Calculations on the band of the antisymmetric C-H stretch of CH3 bonded to O (the higher in wavenumber of 2 such; 2 modes per cell) at the reacting site after the step Si-H* + Si(nPr)(OMe)3 → Si-Si(nPr)(OMe)2* + MeOH on H/Si(100)-(2×1) at 1 ML coverage (one H on each dimerized Si) (supercell cross-section 1.2 nm²) with r²SCAN+rVV10 (remark: the product may have lower forms) yield a lower end of the band's harmonic frequency range of 3090 cm^-1 and a maximum harmonic wavenumber among the band's modes of 3094 cm^-1.

With r²SCAN+rVV10, we obtain for the band of the Si-O stretch of OH bonded to Si (mixed with the motion of the slab's own bonds; the higher in wavenumber of 2 such; 2 modes per cell) at the reacting site after the step O-H* + SiMe2(NMe2)2 → O-SiMe(NMe2)2* + CH4 on amorphous SiO2 with 4.1 OH/nm² (supercell cross-section 1.5 nm²) (remark: such values missed their lab check in r2SCAN+rVV10; one small patch, and a learned potential made the glass; the product may have lower forms) a lower end of the band's harmonic frequency range of 982 cm^-1 and a maximum harmonic wavenumber among the band's modes of 1005 cm^-1.